First-principles data

Q: What does r2SCAN+rVV10 give for the band of the torsion of OH bonded to Si (mixed with the motion of the slab's own bonds; the lower in wavenumber of 2 such; one mode per cell) at the reacting site after the step O-H* + SiMe3(NC4H8) → O-SiMe2(NC4H8)* + CH4 on amorphous SiO$_2$ with a surface OH density of 4.1 nm⁻² (1.5 nm² surface cell) (remark: one small patch, and a learned potential made the glass; the product may have lower forms; less sure, as it couples to atoms that were held)?
A: The share of the named motion in the band is 49 %.

Task: estimate the r2SCAN+rVV10 result for the band of the skeletal bend at Ru bonded to C and 9 Ru (mixed with the skeletal bend at CH2 bonded to C and three Ru; antisymmetric Ru-C stretch of CH2 bonded to C and three Ru; one mode per cell) at the reacting site before the step Et* → CH2=CH2* + H* (earlier: Et is adsorbed alone) on bare Ru(0001) (1.0 nm² cell).
Answer: share of the named motion in the band 38 %

Task: estimate the r2SCAN+rVV10 result for the band of the bend of OH bonded to Ga and In (the lower in wavenumber of 2 such; one mode per cell) at the reacting site after the step O-Si(SiCl3)Cl2* + H2O → O-Si(SiCl3)Cl(OH)* + HCl (earlier: Si2Cl6 binds at O-H and loses Cl as HCl; SiCl3 = trichlorosilyl) on amorphous InGaZnO4 with 6.9 OH per nm² (1.2 nm² cell) (remark: one small patch, and a learned potential made the glass; the product may have lower forms).
Answer: share of the named motion in the band 56 %

Task: estimate the r2SCAN+rVV10 result for the band of the rock of CH3 bonded to N (mixed with the umbrella of CH3 bonded to Si; the higher in wavenumber of 2 such; one mode per cell) at the reacting site after the step SiMe3(NMe2) → SiMe3* + NMe2* on pristine GaAs(110) (1.4 nm² surface cell) (remark: the product may have lower forms).
Answer: share of the named motion in the band 59 %

Q: What does r2SCAN+rVV10 give for the band of the bend of OH bonded to Hf and two Zr (the lower in wavenumber of 2 such; one mode per cell) at the reacting site after the step O-H* + HfCl4 → O-HfCl3* + HCl on hydroxylated (001) surface of monoclinic ZrO$_2$ with 7.5 bridging OH groups per nm² (1.1 nm² surface cell) (remark: the product may have lower forms; less sure, as it couples to atoms that were held)?
A: The share of the named motion in the band is 67 %.

Task: estimate the r2SCAN+rVV10 result for the band of the rock of CH3 bonded to Si (mixed with the antisymmetric Si-C stretch of CH3 bonded to Si; the 2nd highest in wavenumber of 3 such; one mode per cell) at the reacting site after the step SiMe3(NMe2) → SiMe3* + NMe2* on bare GaN(10-10) (1.0 nm² cell) (remark: the product may have lower forms).
Answer: share of the named motion in the band 64 %

Q: What does r2SCAN+rVV10 give for the band of the twist of NH2 bonded to two Mo (mixed with the wag of NH2 bonded to two Mo; the higher in wavenumber of 2 such; one mode per cell) at the reacting site after the step N2H4 → NH2* + NH2* (N2H4 dissociates at its N-N bond) on bare Mo(110) (1.1 nm² cell) (remark: the product may have lower forms)?
A: The share of the named motion in the band is 54 %.

Task: estimate the r2SCAN+rVV10 result for the band of the Hf-Cl stretch of Cl bonded to Hf (one mode per cell) at the reacting site after the step O-H* + HfCl4 → O-HfCl3* + HCl on amorphous Al2O3 with 7.2 OH per nm² (1.1 nm² cell) (remark: one small patch, and a learned potential made the glass; other bonds also changed, which the equation doesn't show; the product may have lower forms; less sure, as it couples to atoms that were held).
Answer: share of the named motion in the band 78 %